Calculated properties

compound  symmetry  theory  remark  mean electron effective mass [electron masses]
SnWO5  Pmc21  GGA-PBEsol  -  1.28
NaLaHfZrO6  I-4  GGA-PBE  doubtful  1.26